- Nb3Mo4 (R3m), neutral Nb vacancy (site 3 of 3), 28-atom cell, Mo-rich: r²SCAN energy of formation 3.88 eV
- Sc₆SbSe₅(010) (C2/m), 17.4 Å thick layer: PBEsol density of electronic states g(E) within roughly 0.2 eV on either side of the Fermi level 0.538 states/eV per atom
- WMoC (P-3m1): HSE06 (remark: doubtful: it includes the strain energy of another functional's geometry) formation energy per atom -0.02 eV atom⁻¹
- KRhF₆(11-20) (R-3), 3.7 Å thick layer: HSE12s IP 10.24 eV
- MgHfO₃(10-11) (R-3), 17.5 Å thick layer: r²SCAN specific surface energy 1.66 J/m²
- IrPt₄Ni₅ (P4/mmm): HSE06 (remark: doubtful: it includes the strain energy of another functional's geometry) formation energy per atom -0.26 eV atom⁻¹
- CaNi₂P₄(100) (Fddd), 5.1 Å thick layer: r2SCAN+rVV10 workfunction 4.41 eV
- Co₄Pt₃Ni(010) (Immm), 3.7 Å thick layer: PBEsol workfunction 5.20 eV